Simulation summary

1. bare W(110), reaction BuSH → C4H9* + S* + H* (in which further bonds part too; BuSH = butanethiol), 1.13 nm² cell: r2SCAN+rVV10 (remark: this method missed its lab check on barriers; a lower path may exist) activation barrier from the adsorbed state 0.81 eV, E_TS relative to the separated reactants -1.35 eV
2. silicon (100)-(2×1) with a single hydrogen on each dimer atom, etch step (*Si)2SiCl2 + Cl(g) → (*Si)SiCl3 + *Si• (Cl• breaking the Si-Si back bond; once the site has reacted with 1 HCl), surface area of 1.18 nm² per cell: r2SCAN+rVV10 (remark: this method missed its lab check on barriers; no saddle was found; semilocal DFT tends to lower or remove radicals' barriers; the barrier from the intact adsorbed state is unknown; the path was followed in a higher electronic state) forward activation energy, relative to the initial state (IS) 0.00 eV
3. biaxially strained Cl-covered Si(001)-(2×1), ε = +3.0%, reaction Ge (second layer) + Si (top layer) → Ge (top layer) + Si (second layer) (direct exchange between the top two layers; the two bonded atoms swap places directly, with no adatom or vacancy to help), A = 2.51 nm² per surface cell: r2SCAN+rVV10 (remark: not checked against measurements) ΔE‡ 3.58 eV, reverse barrier 3.23 eV
4. bare α-quartz SiO2(0001), closed by siloxane bridges, reaction Hf(NEtMe)4 → Hf(NEtMe)3* + NEtMe* (dissociative adsorption), A = 1.44 nm² per surface cell: r2SCAN+rVV10 (remark: this method missed its lab check on barriers; may be largely strain) activation energy from the adsorbed state 3.23 eV, E_TS relative to separated reactants 2.45 eV, reverse barrier 0.02 eV, effective energy barrier (largest climb from any state to any later state on the path) 3.23 eV
5. a-HfO2 (6.7 OH/nm²), reaction AlMe3 → AlMe2* + Me* (AlMe3 = trimethylaluminium), A = 1.19 nm² per cell: ωB97M-V//r2SCAN+rVV10 (remark: r2SCAN+rVV10 missed its lab check on barriers; one patch of a glass that a learned potential made) activation barrier from the adsorbed state 0.64 eV, E_TS relative to the separated reactants -1.11 eV
6. bare Cu(111) surface, reaction C6H6 → C6H5* + H* (by C-H scission), A = 0.88 nm² per cell: rev-vdW-DF2//r2SCAN+rVV10 (remark: r2SCAN+rVV10 missed its lab check on barriers) activation barrier from the adsorbed state 1.66 eV, E_TS relative to the separated reactants 1.12 eV
7. β-ZrF4(100), ligand transfer F* + HI → I* + HF, which hands I to a top Zr atom (originally bonded to 6 F), 1.54 nm² cell: HSE06-D3(BJ)//r2SCAN+rVV10 (remark: r2SCAN+rVV10 missed its lab check on barriers; a lower path may exist) activation energy from the adsorbed state 0.72 eV, transition state energy with respect to the separated reactants 0.14 eV, reverse activation barrier relative to the adsorbed products 0.30 eV, largest cumulative energy rise from any state to a later one on the reaction and desorption pathway 0.81 eV
8. clean Ge(100) surface in the p(2×2) buckled-dimer reconstruction, etch step (*Ge)2(*GeBr)GeBr → the surface without it + GeBr2(g) (GeBr2 leaving, with its neighbour's Br; once the site has reacted with 1 Br2), surface area of 1.28 nm² per cell: r2SCAN+rVV10 (remark: this method missed its lab check on barriers; a lower path may exist; for the first to leave a perfect terrace; the products lie above the transition state; the saddle covers only part of the step) kinetic barrier 1.57 eV, largest cumulative energy rise from any state to a later one on the reaction and desorption pathway 3.99 eV
9. LiF(100) surface, ligand transfer F* + HCl → Cl* + HF, which hands Cl to a top Li atom (originally bonded to 5 F), surface area of 1.18 nm² per cell: RPBE//r2SCAN+rVV10 (remark: r2SCAN+rVV10 missed its lab check on barriers; a lower path may exist) activation energy from the adsorbed state 0.68 eV, transition state energy with respect to the separated reactants 0.63 eV, reverse activation barrier relative to the adsorbed products 0.38 eV
10. a-Al2O3 (7.2 OH/nm²), reaction C3H9OSi* + H2 → C3H10OSi + H* at a full inhibitor layer of (diethylamino)trimethylsilane (bound by SiMe3(NEt2) + H* → SiC3H9* + C4H11N; 2.7 per nm²), A = 1.11 nm² per cell: HSE06-D3(BJ)//r2SCAN+rVV10 (remark: r2SCAN+rVV10 missed its lab check on layers' densities and losses; one patch of a glass that a learned potential made; the slab has a lower form) activation barrier from the adsorbed state 1.59 eV, E_TS relative to the separated reactants 1.52 eV, reaction energy with the products still adsorbed, referenced to the separated reactants 0.87 eV, E(separated products) − E(separated reactants) 2.22 eV, E_des of the gaseous product 1.35 eV
11. Ti(0001) whose terrace holds 0.8 Cl atoms per nm², etch step *TiCl + *Cl → TiCl2(g) (the Ti is an adatom, and takes Cl from the terrace), surface area of 1.19 nm² per cell: r2SCAN+rVV10 (remark: not checked against measurements; r2SCAN+rVV10's magnetism here may be an artefact; the saddle may be that of another motion) kinetic barrier 0.23 eV, reverse activation barrier relative to the adsorbed products 0.10 eV
12. LaF3(0001) surface, ligand transfer F* + SiCl4 → Cl* + SiFCl3, which hands Cl to a top La atom (originally bonded to 9 F; already with 1 Cl in place of as many F), surface area of 1.33 nm² per cell: RPBE//r2SCAN+rVV10 (remark: r2SCAN+rVV10 missed its lab check on barriers; other bonds change too; the barrier may be largely the molecule's release from another site) activation energy from the adsorbed state 0.84 eV, transition state energy with respect to the separated reactants 1.21 eV, reverse activation barrier relative to the adsorbed products 1.28 eV, largest cumulative energy rise from any state to a later one on the reaction and desorption pathway 1.21 eV
13. otherwise bare GaN (10-10) face strained +3.0% parallel to the surface, reaction H* + H* → H2(g) (recombinative desorption) at two bonded surface atoms (Ga-H and N-H), A = 1.40 nm² per surface cell: rev-vdW-DF2//r2SCAN+rVV10 (remark: r2SCAN+rVV10 missed its lab check on barriers) ΔE‡ 2.30 eV, E_a,rev (from adsorbed products) 0.71 eV
14. a-Si3N4 with 4.3 NH2/nm² and 4.3 NH/nm², reaction NH2* + imidazole → N2C3H3* + NH3, A = 1.16 nm² per cell: HSE06-D3(BJ)//r2SCAN+rVV10 (remark: r2SCAN+rVV10 missed its lab check on barriers; its edge-sharing tetrahedra may be unusually reactive; one patch of a glass that a learned potential made; other bonds change too; the slab has a lower form) activation barrier from the adsorbed state 1.71 eV, E_TS relative to the separated reactants 0.68 eV
15. defective α-AlF3(01-12) surface with one AlF3 added as an ad-unit, ligand transfer F* + HBr → Br* + HF, which hands Br to the added Al atom (originally bonded to 5 F), surface area of 1.92 nm² per cell: RPBE//r2SCAN+rVV10 (remark: r2SCAN+rVV10 missed its lab check on barriers; the barrier may be largely the molecule's release from another site) activation energy from the adsorbed state 1.13 eV, transition state energy with respect to the separated reactants 0.88 eV, reverse activation barrier relative to the adsorbed products 0.56 eV
16. clean TiN(100), reaction CHO2* → H* + CO2 at a full inhibitor layer of HCOOH (bound by HCOOH → CHO2* + ½ H2; 5.6 per nm²), A = 1.78 nm² per cell: rev-vdW-DF2//r2SCAN+rVV10 (remark: r2SCAN+rVV10 missed its lab check on layers' densities and losses; a higher saddle may lie on the way) energy barrier to reaction 2.07 eV
17. Ir(111) whose terrace holds 3.9 F atoms per nm², etch step *IrF + *F → IrF2(g) (the Ir is an adatom, and takes F from the terrace), surface area of 1.02 nm² per cell: r2SCAN+rVV10 (remark: not checked against measurements; a higher saddle may lie on the way; a structure isn't fully relaxed) kinetic barrier 0.64 eV
18. amorphous Si2N2O with 1.7 NH2, 3.4 OH and 3.4 NH per nm², reaction NH2* + BuSH → SBu* + NH3 (BuSH = butanethiol), 1.18 nm² cell: rev-vdW-DF2//r2SCAN+rVV10 (remark: r2SCAN+rVV10 missed its lab check on barriers; its edge-sharing tetrahedra may be unusually reactive; one patch of a glass that a learned potential made; the slab has a lower form) activation barrier from the adsorbed state 1.09 eV, E_TS relative to the separated reactants 0.42 eV
19. Hf2Si2O5N2 with an amorphous structure, reaction Si-N + HF → Si-F + H-N of one molecule with one Si-N bond, one representative scissile bond of 1.7 Å making angles of 122° and 123° at N, first shells: 2 O and 2 N around the attacked Si, 3 Si around the leaving N: r2SCAN on r2SCAN+rVV10 geometries (remark: barely checked against measurements; a learned potential made the glass; other bonds change too; probably about 0.2 eV too low, to judge by coupled cluster on molecules; the search is unsure in glasses with a metal; includes the molecule's move from another atom, where it may react more easily; the attacked bond doesn't fully break; a higher saddle may lie on the way) ΔE‡ relative to the molecule's lowest minimum beside the bond 1.77 eV
20. AlN(10-10) surface without adsorbates, reaction Be (adatom) + Al (top layer) → Be (top layer) + Al (adatom) (an adatom's exchange into the top layer), A = 1.23 nm² per surface cell: RPBE//r2SCAN+rVV10 (remark: not checked against measurements) ΔE‡ 1.04 eV, reverse barrier 1.82 eV
21. AlAs(110) surface without adsorbates, reaction P (adatom) + As (top layer) → P (top layer) + As (adatom) (an adatom's exchange into the top layer), A = 1.36 nm² per surface cell: rev-vdW-DF2//r2SCAN+rVV10 (remark: not checked against measurements; a lower path may exist) ΔE‡ 0.75 eV, reverse barrier 0.91 eV
22. AlN(10-10) with each surface Al terminated by one F and each surface N by one H, etch step *AlF + HF(g) → *AlF-F + H (on 1 N) (HF splitting its H-F bond), simulation cell of 0.93 nm²: r2SCAN+rVV10 (remark: not checked against measurements; a higher saddle may lie on the way; the saddle covers only a later part of the step) activation energy from the adsorbed state 1.59 eV, TS energy relative to isolated reactants 1.02 eV
23. otherwise clean Si(001)-2×1 with one P atom at the nearest like top-layer site not bonded to the site, reaction SiH2* → SiH* + H* (decomposition of an adsorbed fragment; the group's H moves to a surface Si atom that is two bonds from its site) bridging the two atoms of one dimer (Si and Si), A = 2.36 nm² per surface cell: rev-vdW-DF2//r2SCAN+rVV10 (remark: r2SCAN+rVV10 missed its lab check on barriers) ΔE‡ 0.70 eV, reverse barrier 0.86 eV
24. bare Ru(0001), reaction C7H5O* + H2O → benzaldehyde + OH* at a full inhibitor layer of benzaldehyde (bound by benzaldehyde → C7H5O* + ½ H2; 2.5 per nm²), 1.57 nm² cell: optB88-vdW//r2SCAN+rVV10 (remark: r2SCAN+rVV10 missed its lab check on layers' densities and losses; includes a rearrangement of the surface) activation barrier from the adsorbed state 1.22 eV
25. Ta2O5 with an amorphous structure, reaction Ta-O + H2O → Ta-OH + H-O of one molecule with one Ta-O bond, a single typical 1.81 Å bond between the attacked Ta (bound to 5 O) and the leaving O (bound to 2 Ta, bond angle 141°): r2SCAN+rVV10 (remark: barely checked against measurements; a learned potential made the glass; other bonds change too; probably about 0.2 eV too low, to judge by coupled cluster on molecules; the search is unsure in glasses with a metal; includes the molecule's move from another atom, where it may react more easily; the attacked bond doesn't fully break) ΔE‡ relative to the molecule's lowest minimum beside the bond 1.27 eV
26. clean Si(001)-2x1 with its in-plane lattice constant changed by −1.5%, reaction Ga (second layer) + Si (top layer) → Ga (top layer) + Si (second layer) (direct exchange between the top two layers; the two bonded atoms swap places directly, with no adatom or vacancy to help), A = 2.29 nm² per surface cell: RPBE//r2SCAN+rVV10 (remark: not checked against measurements; its electronic state is in doubt) activation barrier from an intermediate 0.81 eV, reverse barrier 1.31 eV
27. otherwise H-covered Si0.75Ge0.25(001)-2×1, reaction Cl* + H* → HCl(g) (recombinative desorption) at neighbouring atoms of two dimers in one row (Si-Cl and Si-H), 2.41 nm² cell: HSE06-D3(BJ)//r2SCAN+rVV10 (remark: r2SCAN+rVV10 missed its lab check on barriers; a lower path may exist; one random arrangement of the alloy; the saddle may be that of another motion) ΔE‡ 3.15 eV, E_a,rev (from adsorbed products) 0.04 eV, max(E_j − E_i) over all states i and later states j of the reaction path, including the desorbed state 3.18 eV
28. Cu2O(100) surface bearing 5.6 bridging OH groups per nm², representing the native oxide of copper, reaction Mo(CO)6 → Mo(CO)5* + CO, A = 1.43 nm² per cell: HSE06-D3(BJ)//r2SCAN+rVV10 (remark: r2SCAN+rVV10 missed its lab check on barriers) activation barrier from the adsorbed state 1.23 eV, E_TS relative to the separated reactants 0.56 eV
29. bare Mo(110) surface, reaction RuO4 → Ru* + O* + O* + O* + O*, A = 1.12 nm² per cell: RPBE//r2SCAN+rVV10 (remark: r2SCAN+rVV10 missed its lab check on barriers) activation barrier from the adsorbed state 2.28 eV, E_TS relative to the separated reactants -4.28 eV
30. amorphous-state AlOF, ligand transfer F* + SiCl4 → Cl* + SiFCl3, which hands Cl to a top Al atom (originally bonded to 4 F and 2 O), surface area of 1.39 nm² per cell: rev-vdW-DF2//r2SCAN+rVV10 (remark: r2SCAN+rVV10 missed its lab check on barriers; a lower path may exist; one site of one small amorphous model; the starting site has a lower form) activation energy from the adsorbed state 1.21 eV, transition state energy with respect to the separated reactants 0.79 eV, reverse activation barrier relative to the adsorbed products 1.52 eV, largest cumulative energy rise from any state to a later one on the reaction and desorption pathway 1.21 eV
31. non-crystalline sp² BN, reaction B-N + HF → B-F + H-N of one molecule with one B-N bond, for one 1.46 Å B–N bond chosen for its low-energy transition state, attacked B coordinated by 3 N, leaving N by 3 B, B–N–B angles 95° and 139° to that bond: r2SCAN+rVV10 (remark: barely checked against measurements; the glass is a bond-switching model; probably about 0.2 eV too low, to judge by coupled cluster on molecules; the highest of 2 saddles; next to no barrier is left with zero-point energy) ΔE‡ relative to the molecule's lowest minimum beside the bond 0.04 eV
32. amorphous MoO3 with an OH density of 4.1 nm⁻², as a model of native Mo oxide, reaction butanal → butanal* (bound by its C and its O), A = 1.46 nm² per cell: r2SCAN+rVV10 (remark: this method missed its lab check on barriers; a lower path may exist; one patch of a glass that a learned potential made) activation barrier from the adsorbed state 1.12 eV, E_TS relative to the separated reactants 0.05 eV